When a (010) slab of double perovskite La2NiMnO6 (P21/c, #14) (terminated by 2 O, with La2NiMnO2 beneath, from the bulk band edges) is calculated with HSE06, the E_vac − E_CBM is 3.81 eV.
When P on the Si site (PSi) in tetragonal SiSe2 (I4/mcm, #140) is calculated with r2SCAN+rVV10 with HSE06 band edges, the 300 K emission peak width (FWHM) for capture of a CBM electron by the +1 charge state is 0.36 eV.
We ran HSE06 on a (110) slab of triclinic Ge2O3F2 (P-1, #2) (terminated by half a plane of F, with GeF beneath, from the bulk band edges) and found that its E_vac − E_CBM is 5.32 eV.
When a (100) slab of cristobalite-type BAsO4 (I-4, #82) (O-terminated, with O beneath, from the bulk band edges) is calculated with HSE06, the E_vac − E_CBM is 4.43 eV.
We ran r²SCAN on the Se-Se pair (SeAs–SeAs) in ZB GaAs and found that its Eb (Se_As (q = +1) + Se_As (q = +1) ⇌ (Se_As-Se_As) (q = +2), energy cost of separating the pair) is -0.27 eV.
When a native Cu interstitial (Cu_i) in orthorhombic AgCuS (Pnma, #62) (at the allowed chemical potentials that minimize its formation energy) is calculated with r2SCAN with HSE06 band edges, the E_f(q = +1, EF = E_VBM) is 0.18 eV, the E_f(q = 0, EF = E_VBM) is 1.31 eV and the E_f(q = -1, EF = E_VBM) is 2.75 eV.
We ran HSE06 on Mg on Hf's site in HfO2 (Pca21) and found that its metastable (−1/−2) double acceptor level above the valence band is 1.10 eV and its metastable (−1/−2) double acceptor level below the conduction band is 4.98 eV.
When the P-vacancy pair (PSi–VGe) in zinc-blende SiGe (F-43m, #216) (atomically ordered alloy) is calculated with HSE06 (remark: P_Si–v_Ge(-2) can rearrange into a lower defect; P_Si(+1) can rearrange into a lower defect; v_Ge(-3) can rearrange into a lower defect), the Eb (P_Si (q = +1) + V_Ge (q = -3) ⇌ (P_Si-V_Ge) (q = -2), energy cost of separating the pair) is 1.59 eV.